Calculated properties

[PET-OMat-S+D3(BJ) (machine-learned potential)] ordered In₀.₂₅Ga₀.₂₅Al₀.₅N [P4̄2m, tetragonal], shear strain of +4.5% between the [110] and [001] directions: E(ε) − E(0) = 10.07 meV/atom, shearing stress (τ) = 5.983 GPa
[PET-MAD-S 1.6 (machine-learned potential)] VW₂CN₂ [Cm, monoclinic], (010) in-plane biaxial strain of -3%: E(ε) − E(0) = 37.85 meV/atom, average in-plane stress (tensile positive) = -21.83 GPa